DFT results

When B substituting for Si at the coincidence interface of C54 TiSi2(001) with Si-terminated 3C-SiC(111) (area per solute 0.59 nm², commensurate at 3:7 surface cells, twist angle of 10.7°, in-plane strains of 1.6% and 1% in SiC, lattice axes labelled a < b < c) is calculated with DFT (r2SCAN) (remark: not checked against measurements; an idealized interface, with no sites tried inside the SiC), the E_seg,FS (substitutional site in bulk TiSi₂, solute on the TiSi₂ fracture surface, negative if favourable) is -1.91 eV.